Computed values

Calculations on a (0001)-oriented surface of trigonal Ir₂Al₃ (P-3m1) with DFT-r2SCAN yield a WF of 4.55 eV.

With r²SCAN+rVV10, we obtain for CsMnAs (P4/nmm) a calculated E_gap of 1.02 eV.